[MACE-MPA-0 (machine-learned potential)] AuKLi2O2 in P1: shear modulus (Hill average) = 12.34 GPa, Young's modulus (Hill average) = 32.37 GPa, highest zone-centre vibration of the computed cell = 691.6 cm⁻¹, energy relative to the I4mm order = 22.81 meV/atom
[MACE-MPA-0 (machine-learned potential)] Ag3Na3Se4Tl2 in Cm: shear modulus (Hill average) = 5.87 GPa, Young's modulus (Hill average) = 15.87 GPa
[PET-OMAD-S (machine-learned potential)] Mo2Si8TaW in I-4m2: shear modulus (Hill average) = 150.6 GPa, Young's modulus (Hill average) = 360.2 GPa, elastic constant C11 = 406.2 GPa, elastic constant C12 = 61.21 GPa, elastic constant C13 = 101.0 GPa, elastic constant C33 = 445.3 GPa
[GGA-PBE] RuSe2 (ruthenium diselenide) in Pnnm: shear modulus (Hill average) = 81.31 GPa, Young's modulus (Hill average) = 201.2 GPa, Poisson's ratio (Hill average) = 0.237, longitudinal speed of sound in a polycrystal = 5.591 km/s, transverse speed of sound in a polycrystal = 3.282 km/s
[SevenNet-0 (machine-learned potential)] WMo2N3 in P63/mmc: shear modulus (Hill average) = 130.5 GPa, Young's modulus (Hill average) = 350.1 GPa, energy relative to the P-6m2 order = -1.961 meV/atom, Poisson's ratio (Hill average) = 0.341, longitudinal speed of sound in a polycrystal = 6.931 km/s, transverse speed of sound in a polycrystal = 3.401 km/s
[PET-OMAD-S (machine-learned potential)] HfV2W2Zr in Pmma: shear modulus (Hill average) = 43.76 GPa, Young's modulus (Hill average) = 121.2 GPa
[PET-OMAD-S (machine-learned potential)] CdMg3Se2Te2 in Pm: shear modulus (Hill average) = 11.47 GPa, Young's modulus (Hill average) = 31.45 GPa
[GFN1-xTB (tight binding)] ordered Si0.375Ge0.625 in P-43m: shear modulus (Hill average) = 37.81 GPa, Young's modulus (Hill average) = 96.92 GPa, elastic constant C11 = 111.5 GPa, elastic constant C12 = 55.22 GPa, elastic constant C44 = 46.11 GPa, Poisson's ratio (Hill average) = 0.282
[GGA-PBE] spinel cadmium indium oxide in Fd-3m: shear modulus (Hill average) = 44.34 GPa, Young's modulus (Hill average) = 119.1 GPa, elastic constant C11 = 165.2 GPa, elastic constant C12 = 107.1 GPa, elastic constant C44 = 58.88 GPa
[r²SCAN] rock salt gallium(III) nitride in Fm-3m: shear modulus (Hill average) = 164.5 GPa, Young's modulus (Hill average) = 403.4 GPa, elastic constant C11 = 375.5 GPa, elastic constant C12 = 180.6 GPa, elastic constant C44 = 233.6 GPa [observed: GaN (P63mc): Young's modulus 323 GPa (single crystal, 298 K); GaN (wurtzite, P63mc): shear modulus 121 GPa (single crystal, indentation)]
[SevenNet-l3i5+D3(BJ) (machine-learned potential)] Cu2InAlO4 in P-3m1: shear modulus (Hill average) = 48.61 GPa, Young's modulus (Hill average) = 131.7 GPa, elastic constant C11 = 195.8 GPa, elastic constant C12 = 91.92 GPa, elastic constant C13 = 103.6 GPa, elastic constant C33 = 471.7 GPa
[PET-OMat-S (machine-learned potential)] CdHg5Se6 in Pm: shear modulus (Hill average) = 14.54 GPa, Young's modulus (Hill average) = 39.00 GPa, Poisson's ratio (Hill average) = 0.341, longitudinal speed of sound in a polycrystal = 2.901 km/s, transverse speed of sound in a polycrystal = 1.424 km/s, elastic Debye temperature = 152.1 K
[GFN1-xTB (tight binding)] Al4P3As in R3m: shear modulus (Hill average) = 35.52 GPa, Young's modulus (Hill average) = 90.96 GPa, elastic constant C11 = 124.5 GPa, elastic constant C12 = 45.53 GPa, elastic constant C13 = 37.09 GPa, elastic constant C33 = 132.6 GPa
[rigid-ion Morse (force field)] Ca3Fe2O6 in I4/mmm: shear modulus (Hill average) = 50.69 GPa, Young's modulus (Hill average) = 134.6 GPa, elastic constant C11 = 193.3 GPa, elastic constant C12 = 158.7 GPa, elastic constant C13 = 63.64 GPa, elastic constant C33 = 224.4 GPa
[MACE-MPA-0 (machine-learned potential)] L12 Rh3Ti: shear modulus (Hill average) = 113.2 GPa, Young's modulus (Hill average) = 290.6 GPa, elastic constant C11 = 330.4 GPa, elastic constant C12 = 169.7 GPa, elastic constant C44 = 142.5 GPa, Poisson's ratio (Hill average) = 0.283
[GGA-PBEsol] BaHf2O6Sn in Pmm2: shear modulus (Hill average) = 74.17 GPa, Young's modulus (Hill average) = 191.7 GPa, Poisson's ratio (Hill average) = 0.292, longitudinal speed of sound in a polycrystal = 5.511 km/s, transverse speed of sound in a polycrystal = 2.985 km/s
[Stillinger-Weber (force field)] Cd7S6Se in R3m: shear modulus (Hill average) = 39.86 GPa, Young's modulus (Hill average) = 97.88 GPa, elastic constant C11 = 115.8 GPa, elastic constant C12 = 33.81 GPa, elastic constant C13 = 30.08 GPa, elastic constant C33 = 119.7 GPa
[PET-OMat-S (machine-learned potential)] Cu2Pb in I4/mmm: shear modulus (Hill average) = 13.02 GPa, Young's modulus (Hill average) = 36.90 GPa, elastic constant C11 = 97.63 GPa, elastic constant C12 = 74.29 GPa, elastic constant C13 = 56.56 GPa, elastic constant C33 = 97.03 GPa
[MACE-MPA-0 (machine-learned potential)] CoIr2Ni5Si8 in Pm: shear modulus (Hill average) = 75.16 GPa, Young's modulus (Hill average) = 196.8 GPa, Poisson's ratio (Hill average) = 0.309, longitudinal speed of sound in a polycrystal = 5.882 km/s, transverse speed of sound in a polycrystal = 3.092 km/s, elastic Debye temperature = 441.3 K
[PET-MAD-S 1.6 (machine-learned potential)] ordered Cd0.375Mg0.625 in Pmm2: shear modulus (Hill average) = 22.78 GPa, Young's modulus (Hill average) = 58.66 GPa
[MACE-MPA-0 (machine-learned potential)] Co9NbTiW in P4mm: shear modulus (Hill average) = 118.2 GPa, Young's modulus (Hill average) = 301.0 GPa, elastic constant C11 = 339.1 GPa, elastic constant C12 = 167.1 GPa, elastic constant C13 = 163.2 GPa, elastic constant C33 = 330.8 GPa
[PET-OMat-S (machine-learned potential)] FeSi-type RuSi in P213: shear modulus (Hill average) = 86.80 GPa, Young's modulus (Hill average) = 226.2 GPa, elastic constant C11 = 260.1 GPa, elastic constant C12 = 157.4 GPa, elastic constant C44 = 123.3 GPa
[LDA] WMoS2Te2 in P-6m2: shear modulus (Hill average) = 40.10 GPa, Young's modulus (Hill average) = 97.47 GPa, elastic constant C11 = 179.7 GPa, elastic constant C12 = 64.64 GPa, elastic constant C13 = 14.48 GPa, elastic constant C33 = 60.43 GPa
[PBEsol+D3(BJ)] AlN in Fm-3m, at 10 GPa: shear modulus (Hill average) = 271.9 GPa, Young's modulus (Hill average) = 633.2 GPa, enthalpy relative to the wurtzite structure = -88.96 meV/atom [observed: AlN (P63mc) at ambient pressure: shear modulus 131 GPa (ceramic, average over several tests, plate impact tests); AlN (hexagonal, P63mc) at ambient pressure: Young's modulus 350 GPa (ceramic)]
[GGA-PBE] GeO6S2 in P21/c: shear modulus (Hill average) = 29.50 GPa, Young's modulus (Hill average) = 71.98 GPa, Poisson's ratio (Hill average) = 0.220, longitudinal speed of sound in a polycrystal = 5.122 km/s, transverse speed of sound in a polycrystal = 3.069 km/s
[MACE-MPA-0 (machine-learned potential)] CoCuNi2 in P3m1: shear modulus (Hill average) = 75.30 GPa, Young's modulus (Hill average) = 198.0 GPa, elastic constant C11 = 307.1 GPa, elastic constant C12 = 151.5 GPa, elastic constant C13 = 91.62 GPa, elastic constant C33 = 319.6 GPa
[GGA-PBE] Cd3Hg2S3Se2 in R3m: shear modulus (Hill average) = 15.52 GPa, Young's modulus (Hill average) = 42.05 GPa, elastic constant C11 = 74.04 GPa, elastic constant C12 = 37.74 GPa, elastic constant C13 = 32.95 GPa, elastic constant C33 = 79.79 GPa
[PET-OMat-S (machine-learned potential)] ordered Ba0.5Ca0.5Si2 in P-3m1: shear modulus (Hill average) = 33.67 GPa, Young's modulus (Hill average) = 83.32 GPa, elastic constant C11 = 111.8 GPa, elastic constant C12 = 43.10 GPa, elastic constant C13 = 29.63 GPa, elastic constant C33 = 67.32 GPa
[GGA-PBEsol] MgZnSe2 in R-3m (remark: doubtful: the cell is unstable against strain in DFT): shear modulus (Hill average) = 39.65 GPa, Young's modulus (Hill average) = 99.63 GPa, elastic constant C11 = 122.2 GPa, elastic constant C12 = 44.00 GPa, elastic constant C13 = 39.29 GPa, elastic constant C33 = 124.3 GPa
[PET-OMat-S (machine-learned potential)] MoPt4RuSi6 in Pm: shear modulus (Hill average) = 73.94 GPa, Young's modulus (Hill average) = 195.7 GPa
[PET-OMAD-S (machine-learned potential)] InMg2O6V in Cc: shear modulus (Hill average) = 33.08 GPa, Young's modulus (Hill average) = 89.46 GPa, Poisson's ratio (Hill average) = 0.352, longitudinal speed of sound in a polycrystal = 5.782 km/s, transverse speed of sound in a polycrystal = 2.763 km/s, elastic Debye temperature = 405.3 K
[CHGNet 0.3.0 (machine-learned potential)] In6MoO12 in R-3: shear modulus (Hill average) = 38.45 GPa, Young's modulus (Hill average) = 105.2 GPa, elastic constant C11 = 185.9 GPa, elastic constant C12 = 115.6 GPa, elastic constant C13 = 102.0 GPa, elastic constant C33 = 190.5 GPa